Computed values

compound; symmetry; system; measured; functional; result
CdI2-type SnSe2; -; freestanding sheet, 1 layer; SnSe2 (P-3m1): electron affinity = 5.18 eV (n-type); DFT (LDA); EA 5.53 eV
TiNiSi; F-43m; (110) facet, 7.8 Å film; -; DFT-PBEsol; ionization energy 4.14 eV
CaFe2PAs; I4mm; neutral antisite P on the As sublattice, 25-atom cell, from the pure elements; -; DFT-PBEsol; formation enthalpy -0.82 eV
RhPbBi; Ima2; -; -; PET-OMAD-S (machine-learned potential); heat of formation -0.12 eV atom⁻¹
Sc2GaAlO6; R3; -; -; DFT-PBEsol; "theoretical widest gap in the density of states around E_F 4.766 eV; theoretical E_gap (HOMO-LUMO) 4.766 eV"
InGaAlSb3; Imm2; (100) facet, 8.9 Å film; -; DFT-HSE06; EA 3.75 eV
ordered Ge0.75Sn0.25; P-3m1; (10-10) facet, 7.2 Å film, hydrogen-capped; -; DFT-PBE; ionization energy 4.42 eV
ordered Sn0.125Si0.375Ge0.5; Amm2; substitutional Sb on the Ge site (next to 2 Si and 2 Sn), under +2.4% of biaxial strain in the (001) plane, 12.5% Sb; -; DFT (LDA); "theoretical widest gap in the density of states around E_F 0.208 eV; theoretical E_gap (HOMO-LUMO) 0.000 eV"
MgCdZnO3; P3m1; -; -; HSEsol; "theoretical widest gap in the density of states around E_F 1.789 eV; theoretical E_gap (HOMO-LUMO) 1.789 eV"
ReTiMo2Te8; Pmm2; neutral Te vacancy (next to 2 Mo and 1 Re), 24-atom cell; -; rVV10; average DOS within approximately ±0.4 eV of the Fermi level 0.635 states/eV per atom
Sr4In2PN; Amm2; -; -; DFT-PBE; lowest optical phonon frequency at Γ (imaginary shown as negative) 38.49 1/cm
rock salt ZrN; Fm-3m; (001) facet, 6.8 Å film; -; DFT-r2SCAN; average DOS within approximately ±0.2 eV of the Fermi level 0.296 states/eV per atom